Simulation summary

RaLaTi2O6 (Pm-3m), (211) surface by r²SCAN+rVV10 -> γ<sub>surf</sub> 1.53 J m⁻²
LiLa<sub>2</sub>FeO<sub>6</sub> (R-3, #148) by HSE06+D3 -> V/N 10.8 Å³ per atom
NaLiMgZn<sub>2</sub>Sn<sub>2</sub>S<sub>8</sub> (P-4, #81) by HSE06 -> calculated E<sub>g</sub> 2.74 eV
Rb<sub>2</sub>Ca<sub>7</sub> (P-3m1, #164) by r²SCAN+rVV10 -> magnetic moment 0.00 Bohr magnetons per atom
Th<sub>2</sub>N<sub>2</sub>Po (I4/mmm, #139) by an optimally tuned hybrid (PBE-based, with a spin-orbit correction) -> calculated lowest direct band gap minus fundamental band gap from the optimally tuned hybrid 0.09 eV
Mg<sub>2</sub>Pd<sub>6</sub>B (Fm-3m, #225), (331) surface by r²SCAN -> γ<sub>surf</sub> 1.67 J m⁻²
CaScHf<sub>2</sub>N<sub>4</sub> (Imma, #74) by r²SCAN -> compression modulus 213 GPa
GaAlAs<sub>2</sub> (P6<sub>3</sub>mc, #186) by a learned potential, on slabs that it relaxed and DFT didn't -> area-weighted surface energy of the Wulff shape (MLIP-relaxed slabs, no DFT relaxation) 0.98 J m⁻², area fraction of the dominant facet family in the Wulff shape (MLIP-relaxed slabs, no DFT relaxation) 44 %, Wulff shape flatness (MLIP-relaxed slabs, no DFT relaxation) 1, equilibrium morphology elongation (slabs optimised with an ML potential, not with DFT) 1.19, ECS sphericity from MLFF-relaxed slabs without DFT relaxation 0.93
Th<sub>2</sub>N<sub>2</sub>Te (I4/mmm, #139) by HSEsol -> magnetic moment 0.00 Bohr magnetons per atom
CsRbNi12In14 (R3m) by r²SCAN+rVV10 -> shear elastic modulus 33 GPa, modulus of elasticity 81 GPa
CsSc<sub>3</sub>Te<sub>5</sub> (C2/m, #12) by r²SCAN+rVV10 -> V/N 32.8 Å³ per atom
ScSbO<sub>4</sub> (P-42<sub>1</sub>m, #113) by r²SCAN+rVV10 -> electron density-of-states effective mass 0.44 m_e, hole density-of-states effective mass 1.76 m_e, smallest vertical gap to the next band up among states near the conduction band edge 1.23 eV, lightest principal electron mass 0.45 m_e, largest principal value of the conduction-band effective mass tensor 0.48 m_e, abs(E<sub>c</sub>↑ − E<sub>c</sub>↓) 0.00 eV